Simulation summary

With r2SCAN, we obtain for Ga₄Ir₅Sc (space group P4/mmm, No. 123) an energy of formation of -0.59 eV/atom.

Calculations on NiFeNb₆ (space group I4/mmm, No. 139) with r2SCAN yield an energy of formation of 0.03 eV/atom.